gaseous TaCl4(NHtBu), name: (tert-butylamido)tetrachlorotantalum; ωB97M-V//ωB97X-D3(BJ) (remark: the ion is at best metastable); change in the cation's energy on relaxing from the neutral's geometry -1.22 eV
gaseous AsPhCl2, name: dichloro(phenyl)arsine; ωB97M-V//ωB97X-D3(BJ); change in the cation's energy on relaxing from the neutral's geometry -0.43 eV; change in the anion's energy on relaxing from the neutral's geometry -1.41 eV
gaseous OsMe, name: methylosmium; ωB97M-V//ωB97X-D3(BJ); change in the cation's energy on relaxing from the neutral's geometry 0.00 eV
gaseous BEt2, name: diethylboron; ωB97M-V//ωB97X-D3(BJ); change in the cation's energy on relaxing from the neutral's geometry -1.24 eV; change in the anion's energy on relaxing from the neutral's geometry -0.17 eV
gaseous Nb(SiH3)Cl4, name: tetrachloro(silyl)niobium; ωB97M-V//ωB97X-D3(BJ); change in the cation's energy on relaxing from the neutral's geometry (the cation is rearranged) -2.14 eV; change in the anion's energy on relaxing from the neutral's geometry -0.44 eV
gaseous MoCl2(NCMe)2, name: bis(acetonitrile)dichloromolybdenum; ωB97M-V//ωB97X-D3(BJ); change in the cation's energy on relaxing from the neutral's geometry -0.50 eV
gaseous Zn(GeH3)Cl, name: chloro(germyl)zinc; ωB97M-V//ωB97X-D3(BJ); change in the cation's energy on relaxing from the neutral's geometry -0.62 eV
gaseous Ru(acac)2(CO), name: bis(acetylacetonato)(carbonyl)ruthenium; ωB97M-V//ωB97X-D3(BJ); change in the cation's energy on relaxing from the neutral's geometry -0.33 eV
gaseous SeMe(SMe), name: (methanethiolato)(methyl)selenium; ωB97M-V//ωB97X-D3(BJ); change in the cation's energy on relaxing from the neutral's geometry -0.74 eV
gaseous RuO2, name: ruthenium dioxide; ωB97M-V//ωB97X-D3(BJ); change in the cation's energy on relaxing from the neutral's geometry -0.33 eV; change in the anion's energy on relaxing from the neutral's geometry -0.10 eV
gaseous PdCp(NH2), name: amido(cyclopentadienyl)palladium; ωB97M-V//ωB97X-D3(BJ); change in the cation's energy on relaxing from the neutral's geometry -0.43 eV; change in the anion's energy on relaxing from the neutral's geometry (the anion is rearranged) -0.56 eV
gaseous SiCpCl3, name: trichloro(cyclopentadienyl)silane; ωB97M-V//ωB97X-D3(BJ); change in the cation's energy on relaxing from the neutral's geometry -0.32 eV
gaseous GaMeF2, name: difluoro(methyl)gallium; ωB97M-V//ωB97X-D3(BJ); change in the cation's energy on relaxing from the neutral's geometry -1.06 eV
gaseous WHF4, name: tetrafluorohydridotungsten; ωB97M-V//ωB97X-D3(BJ); change in the cation's energy on relaxing from the neutral's geometry -0.67 eV; change in the anion's energy on relaxing from the neutral's geometry -0.72 eV
gaseous CCl2BrI, name: bromodichloroiodomethane; ωB97M-V//ωB97X-D3(BJ) (remark: the ion is at best metastable); change in the cation's energy on relaxing from the neutral's geometry -0.29 eV
gaseous GeMe2I2, name: diiododimethylgermane; ωB97M-V//ωB97X-D3(BJ); change in the cation's energy on relaxing from the neutral's geometry (the cation is rearranged) -0.61 eV
gaseous Ga(NH3), name: amminegallium; ωB97M-V//ωB97X-D3(BJ); change in the cation's energy on relaxing from the neutral's geometry -0.04 eV
gaseous IrCl3(OH), name: trichloro(hydroxo)iridium; ωB97M-V//ωB97X-D3(BJ) (remark: spin-contaminated); change in the cation's energy on relaxing from the neutral's geometry -1.29 eV
gaseous RuH3, name: ruthenium trihydride; ωB97M-V//ωB97X-D3(BJ); change in the cation's energy on relaxing from the neutral's geometry (the cation is rearranged) -1.31 eV
gaseous MnOF, name: fluorooxomanganese; ωB97M-V//ωB97X-D3(BJ) (remark: spin-contaminated); change in the cation's energy on relaxing from the neutral's geometry -0.27 eV; change in the anion's energy on relaxing from the neutral's geometry -0.13 eV
gaseous TaOCl3, name: trichlorooxotantalum; ωB97M-V//ωB97X-D3(BJ); change in the cation's energy on relaxing from the neutral's geometry -0.62 eV; change in the anion's energy on relaxing from the neutral's geometry -0.46 eV
gaseous Ru(acac)2(CO)2, name: bis(acetylacetonato)dicarbonylruthenium; ωB97M-V//ωB97X-D3(BJ); change in the cation's energy on relaxing from the neutral's geometry -0.54 eV
gaseous ZnCl(O2CH), name: chloro(formato)zinc; ωB97M-V//ωB97X-D3(BJ); change in the cation's energy on relaxing from the neutral's geometry (the cation is rearranged) -0.56 eV
gaseous HfCl4, name: hafnium tetrachloride; ωB97M-V//ωB97X-D3(BJ); change in the cation's energy on relaxing from the neutral's geometry -0.60 eV; change in the anion's energy on relaxing from the neutral's geometry -0.65 eV
gaseous AlCl3(OH2), name: aquatrichloroaluminium; ωB97M-V//ωB97X-D3(BJ); change in the cation's energy on relaxing from the neutral's geometry -0.78 eV; change in the anion's energy on relaxing from the neutral's geometry (the anion is in loosely held pieces) -0.36 eV
gaseous MoO2Et, name: ethyldioxomolybdenum; ωB97M-V//ωB97X-D3(BJ); change in the cation's energy on relaxing from the neutral's geometry -0.17 eV; change in the anion's energy on relaxing from the neutral's geometry (the anion is rearranged) -1.30 eV
gaseous Cu(dmap)2, name: bis(1-dimethylamino-2-propoxo)copper; ωB97M-V//ωB97X-D3(BJ); change in the cation's energy on relaxing from the neutral's geometry -0.58 eV
gaseous MoCl4(OH), name: tetrachloro(hydroxo)molybdenum; ωB97M-V//ωB97X-D3(BJ); change in the cation's energy on relaxing from the neutral's geometry -0.34 eV; change in the anion's energy on relaxing from the neutral's geometry -0.38 eV
gaseous Si(NH2)(OMe)3, name: aminotrimethoxysilane; ωB97M-V//ωB97X-D3(BJ); change in the cation's energy on relaxing from the neutral's geometry -0.83 eV
gaseous GaCl2(StBu), name: (tert-butanethiolato)dichlorogallium; ωB97M-V//ωB97X-D3(BJ); change in the cation's energy on relaxing from the neutral's geometry -0.43 eV
gaseous In(allyl)3, name: tris(allyl)indium; ωB97M-V//ωB97X-D3(BJ); change in the cation's energy on relaxing from the neutral's geometry -0.86 eV; change in the anion's energy on relaxing from the neutral's geometry -0.82 eV
gaseous HfI(NMe2)3, name: tris(dimethylamido)iodohafnium; ωB97M-V//ωB97X-D3(BJ); change in the cation's energy on relaxing from the neutral's geometry -0.63 eV